Crystal  Symmetry  System  Functional  Shortest distance from Zn to the nearest Zn [Å]  Shortest distance from Zn to the nearest Ru [Å]  Shortest distance from Ru to the nearest Ru [Å]
Ru  P63/mmc  randomly placed Zn atoms on Ru sites, 3.1 per 100 lattice sites  PBEsol  2.63  2.63  2.57